Calculated properties

crystal & symmetry & method & result \\
\hline
Ba$_4$Ir$_6$O$_{19}$ & I23, cubic & r²SCAN & rms displacement along one axis at 0 K (Ba) 0.038 Å; rms displacement along one axis at 0 K (Ir) 0.025 Å; rms displacement along one axis at 0 K (O) 0.055 Å \\
Ti(AsO$_4$)F & C2/c, monoclinic & r²SCAN & rms displacement along one axis at 0 K (Ti) 0.041 Å; rms displacement along one axis at 0 K (As) 0.036 Å; rms displacement along one axis at 0 K (O) 0.061 Å; rms displacement along one axis at 0 K (F) 0.062 Å \\
SrZn$_2$WN$_4$ & I-42m, tetragonal & r²SCAN & rms displacement along one axis at 0 K (Sr) 0.041 Å; rms displacement along one axis at 0 K (Zn) 0.043 Å; rms displacement along one axis at 0 K (W) 0.027 Å; rms displacement along one axis at 0 K (N) 0.056 Å \\
NbP$_2$S$_6$ & P1, triclinic & r²SCAN+rVV10 & rms displacement along one axis at 0 K (Nb) 0.041 Å; rms displacement along one axis at 0 K (P) 0.047 Å; rms displacement along one axis at 0 K (S) 0.056 Å \\
NaCu(SO4)F & C2/c & r²SCAN & rms displacement along one axis at 0 K (Na) 0.089 Å; rms displacement along one axis at 0 K (Cu) 0.045 Å; rms displacement along one axis at 0 K (S) 0.043 Å; rms displacement along one axis at 0 K (O) 0.063 Å; rms displacement along one axis at 0 K (F) 0.064 Å \\
TlErP$_2$Se$_6$ & P2$_1$, monoclinic & r²SCAN+rVV10 & rms displacement along one axis at 0 K (Tl) 0.046 Å; rms displacement along one axis at 0 K (Er) 0.037 Å; rms displacement along one axis at 0 K (P) 0.047 Å; rms displacement along one axis at 0 K (Se) 0.046 Å \\
AgAlP2S6 & C2 & r²SCAN+rVV10 & rms displacement along one axis at 0 K (Ag) 0.058 Å; rms displacement along one axis at 0 K (Al) 0.056 Å; rms displacement along one axis at 0 K (P) 0.046 Å; rms displacement along one axis at 0 K (S) 0.053 Å \\
CuZn2MnS4 & I-42m & r²SCAN & rms displacement along one axis at 0 K (Cu) 0.051 Å; rms displacement along one axis at 0 K (Zn) 0.049 Å; rms displacement along one axis at 0 K (Mn) 0.049 Å; rms displacement along one axis at 0 K (S) 0.052 Å \\